Formula & Space group & Case & Functional & Remark & IP [eV] \\
\hline
Ga$_2$AlAsSe$_3$ & No. 8 & (0 1 0)-oriented surface, 9.7 Å film & HSE12 & doubtful: the cell's symmetry or starting geometry may have kept it from a lower structure & 6.03 \\
K2CaSn2S4 & C2/m & (100) surface, 6.5 Å film & HISS & - & 4.82 \\
YGaI$_4$ & No. 12 & 2D form, 3 layers & HISS & - & 5.84 \\
Ra$_2$TeH$_2$ & No. 139 & (1 0 1)-oriented surface, 4.2 Å film & r2SCAN & - & 3.31 \\
KNa$_2$Sb & No. 225 & (1 1 0)-oriented surface, 13.6 Å film & rev-vdW-DF2 & - & 3.44 \\
RbLiBr$_2$ & No. 71 & (1 0 0)-oriented surface, 6.4 Å film & r2SCAN & - & 6.00 \\
MgCd$_2$S$_2$Se & No. 44 & (1 0 0)-oriented surface, 4.1 Å film & PBEsol & - & 6.05 \\
HfTi$_2$SiO$_8$ & No. 44 & (1 0 0)-oriented surface, 9.6 Å film & N12-SX & - & 8.45 \\
Ga4AlAsSb4 & Cm & (010) surface, 4.3 Å film & PBEsol & - & 4.96 \\
Cs$_2$PbF$_6$ & No. 164 & (11$\bar{2}$0)-oriented surface, 12.8 Å film & PBEsol & - & 8.12 \\
Al$_2$PAs & No. 29 & (1 0 0)-oriented surface, 10.2 Å film & mTASK & - & 5.86 \\
WSTe & No. 6 & 2D form, 1 layer & r2SCAN & - & 5.11 \\
CoFCl & No. 11 & 2D form, 2 layers & mTASK & - & 6.40 \\
HgZn$_4$Te$_5$ & No. 44 & (1 0 0)-oriented surface, 4.3 Å film & PBEsol & - & 5.29 \\
Ga$_3$Al$_2$P$_4$Sb & No. 44 & (0 1 0)-oriented surface, 7.9 Å film & r2SCAN+rVV10 & - & 4.93 \\
Na$_3$Sr$_2$CaSb$_2$Bi & No. 38 & (0 1 0)-oriented surface, 13.9 Å film & HISS & - & 2.93 \\
half-Heusler NaCdAs & - & (1 1 0)-oriented surface, 13.8 Å film & r2SCAN+rVV10 & - & 3.75 \\
ScInN$_2$ & No. 51 & (1 0 0)-oriented surface, 11.3 Å film & SCAN+rVV10 & - & 3.99 \\
Cs$_2$Li$_3$Br$_5$ & No. 12 & (0 1 0)-oriented surface, 8.7 Å film & PBEsol+D3(BJ) & - & 6.05 \\
In$_3$SeF$_7$ & - & 2D form & TASK & doubtful & 7.99 \\
Sc2Ge2Te5 & Cm & (010) surface, 5.8 Å film & PBEsol & - & 4.90 \\
Na$_2$ZrCl$_6$ & No. 148 & 2D form, 1 layer & r2SCAN+D3(BJ)-ATM & - & 8.56 \\
Sr$_2$GeNAs & No. 11 & (0 1 0)-oriented surface, 5.9 Å film & r2SCAN & - & 3.04 \\
Ga$_3$Al$_2$N$_3$P$_2$ & No. 160 & (11$\bar{2}$0)-oriented surface, 5.1 Å film & HSE06 & - & 5.58 \\